DFT results

Crystal & Space group & Case & Theory & Remark & Net magnetic moment [μB per atom] & observed \\
\hline
Co2PtNiCu4 & P3m1 & - & HISS & - & 0.61 & - \\
tetragonal Zr$_{2}$TiGa$_{2}$ (101) & P4/mbm, no. 127 & 11.6 Å thick & HISS & - & 0.50 & - \\
cubic La$_{3}$SmN$_{4}$ & Pm$\bar{3}$m, no. 221 & - & r2SCAN+SOC & - & 0.63 & - \\
rhombohedral Mn$_{3}$Fe$_{2}$Co$_{2}$ (10$\bar{1}$1) & R$\bar{3}$m, no. 166 & 10.5 Å thick & PBEsol & doubtful & 0.53 & - \\
Fe3NiB4 & Imm2 & - & PBEsol & - & 0.42 & - \\
cubic MnAl & Pm$\bar{3}$m, no. 221 & - & PBEsol & - & 0.93 & - \\
hexagonal UIrAl (10$\bar{1}$0) & P$\bar{6}$2m, no. 189 & 5.9 Å thick & r²SCAN & - & 0.86 & - \\
Fe3Al & P63/mmc & - & BLYP & - & 1.63 & Fe3Al (Fm-3m): saturation moment per atom = 1.3 μB \\
rhombohedral CaPuO$_{4}$ (11$\bar{2}$0) & R$\bar{3}$m, no. 166 & 5.8 Å thick & HSE06 & - & 0.33 & - \\
FePt5Zn4 & P4/mmm & (110) surface, 7.9 Å film & HSE06 & - & 0.37 & - \\
trigonal Ta$_{2}$NiS$_{4}$ & P$\bar{3}$m1, no. 164 & atomically thin sheet, 1 monolayer & PBEsol+SOC & - & 0.07 & - \\
rhombohedral FePt$_{3}$Ni$_{3}$ (11$\bar{2}$0) & R3m, no. 160 & 4.0 Å thick & r²SCAN & - & 1.08 & - \\
monoclinic Mn$_{3}$FePt$_{4}$Ni$_{5}$ & Cm, no. 8 & - & PBEsol & not the ground state & 1.28 & - \\
rhombohedral FeRh$_{4}$Si$_{2}$ (0001) & R$\bar{3}$m, no. 166 & 19.9 Å thick & HSE06 & - & 0.70 & - \\
hexagonal MnFe$_{3}$ (0001) & P6$_{3}$/mmc, no. 194 & 7.8 Å thick & r²SCAN & - & 3.14 & - \\
tetragonal Mg$_{3}$VRh$_{4}$ (110) & P4/mmm, no. 123 & 8.6 Å thick & r²SCAN & - & 0.09 & - \\
orthorhombic Pu$_{2}$Pt & Pnma, no. 62 & - & PBEsol & - & 3.86 & - \\
monoclinic AlVNb$_{2}$O$_{8}$ & Cm, no. 8 & - & LDA & - & 0.17 & - \\
USbTe & P4/nmm & (100) surface, 10.6 Å film & PBEsol & - & 0.86 & - \\
hexagonal Mn$_{2}$IrN (11$\bar{2}$0) & P$\bar{6}$m2, no. 187 & 4.0 Å thick & r²SCAN & doubtful: the cells may be in different spin or electronic states, so their differences needn't come from the stated change & 1.85 & - \\
hexagonal KCrO$_{2}$ & P6$_{3}$/mmc, no. 194 & - & r²SCAN & not the ground state & 0.75 & - \\
Ni7Al & I4/mmm & - & GAM & - & 0.36 & - \\
monoclinic NiC$_{4}$N$_{2}$H$_{8}$O$_{4}$ & C2/m, no. 12 & atomically thin sheet, 2 layers thick & vdW-DF2 & - & 0.11 & - \\
monoclinic Mn$_{2}$Ag$_{2}$AlS$_{6}$ (010) & C2/m, no. 12 & 15.2 Å thick & HSE06 & - & 0.64 & - \\